First-principles data

SiGe:Cd (F-43m, N_Cd = 3.7×10²⁰ cm⁻³, 1.56% of Ge sites), non-SOC calculation, ordered alloy host at its undoped r2SCAN lattice constants, periodic neutral impurity array; TASK on r2SCAN geometries (remark: not checked against measurements; its carriers are neither clearly free nor bound); CBM energy of the doped crystal relative to the pristine CBM, after alignment at the host cores: 0.040 eV; unfolded spectral weight of the conduction band minimum: 98 %; Cd contribution to the conduction band minimum: 0.5 %; energy of the minority-spin conduction band edge relative to the majority-spin edge: 0.002 eV
diamond cubic Si (space group Fd-3m, no. 227), pair made of interstitial Co and Zn on a lattice site (Co_i–Zn_Si), total magnetic moment 0 μB for q = +1 and 1 μB for q = 0; HSE06 (remark: may be a broken-symmetry spin state; the spin is unsure; such energies were too low in their lab check); photon energy of vertical emission on electron capture at charge +1, if radiative: 0.95 eV; optical ionization energy (vertical) for hole detrapping from charge +1: 0.19 eV
silicon monovacancy near the interface of HfO2 with the (001) face of silicon, 3.0 Å into the Si from interface 2, the lower (001) face of Si against HfO2, at a site bonded to 4 Si, Fermi level at the VBM of Si, against Si; HSE06 (remark: one site in one model; a nearby site is lower; a lower state of another sort isn't counted; not converged with the cell's size; not checked against measurements); formation energy, charge state +1: 3.43 eV
aqueous-phase scission of the aluminum–nitrogen bond in Al(OH)2(H2O)-NHAl(OH)2(H2O) (a molecular model for AlN) by HCl, alternative to the lowest reaction path found, bond from metal to entering group formed first, 3 extra explicit waters, c(etchant) = 1 mol/L, etchant fragments already together; ωB97M-V/C-PCM//B3LYP-D4 (remark: this method missed its lab check; the metal has fewer neighbors than in many solids, so may react far more easily than its film; the metal may hold too few waters; ωB97M-V's barriers on metals are below measured ones; forms with a further bridge, which can be much lower, were left out); Δ‡G at 25 °C (greatest increase from the reactants or any preceding local minimum): 59.2 kJ/mol